Computed values

crystal	functional	remark	energy of the proposed path's top above the adsorbed reactant [eV]	energy of the proposed path's top relative to the gas-phase reactant [eV]
the reaction SiH3Cl* → SiH3* + Cl* on Si/Ti-terminated Ti5Si3(0001)	r2SCAN+rVV10//rev-vdW-DF2	the same calculation in rev-vdW-DF2 missed its lab check; run without spin, with rev-vdW-DF2's change with spin added; the program warned about an electronic state; an earlier saddle may be higher; it probably has a faster way to split; no saddle, and the path may rise further	0.06	-2.73